DFT results

4H-SiC (P63mc), Ru on C's site, 4H polytype, quasi-cubic (k) C site, neutral, 1e20 defects/cm³, averaged over directions by HSE06 (partly with r²SCAN force constants) + T-matrix and Boltzmann transport (remark: the same calculation in r2SCAN missed its lab check; from a small supercell, whose images affect the defect strongly; rough, as it relaxed to another structure than r2SCAN's; that move may be an artifact of one k-point) → lattice thermal conductivity κL at 200 K 214 W/m·K, lattice thermal conductivity κL at 400 K 110 W/m·K, lattice thermal conductivity κL at 600 K 79.2 W/m·K
zinc monoselenide, As_Zn defect, 1×10²⁰ cm⁻³ of defects in the +1 charge state, neglecting phonon-carrier scattering by r²SCAN + T-matrix and Boltzmann transport (remark: this method missed its lab check on dopants that give free carriers; the defect's scattering is probably a little low) → lattice thermal conductivity κL at 200 K 14.9 W/m·K, lattice thermal conductivity κL at 400 K 8.48 W/m·K, lattice thermal conductivity κL at 600 K 5.81 W/m·K
aluminium nitride, Co_Al defect, charge state +1, 5 unpaired electrons, free-carrier scattering neglected, defect concentration 1 × 10²⁰ cm⁻³, directionally averaged by r²SCAN + T-matrix and Boltzmann transport (remark: this method missed its lab check on dopants that give free carriers; the defect's scattering is probably a little low; leaves out scattering by the defect's spin or reorientation) → lattice thermal conductivity κL at 200 K 303 W/m·K, lattice thermal conductivity κL at 400 K 140 W/m·K, lattice thermal conductivity κL at 600 K 94.8 W/m·K
zinc-blende GeSi (F-43m), Co on Ge's site, ordered model, neutral, 1 unpaired electron, 1e20 defects/cm³ by PBEsol (partly with r²SCAN force constants) + T-matrix and Boltzmann transport (remark: the same calculation in r2SCAN missed its lab check; leaves out scattering by the defect's spin or reorientation; rough, as its electronic state depends on the k-points; the real, disordered material conducts heat much less well) → lattice thermal conductivity κL at 200 K 41.7 W/m·K, lattice thermal conductivity κL at 400 K 26.2 W/m·K, lattice thermal conductivity κL at 600 K 20.0 W/m·K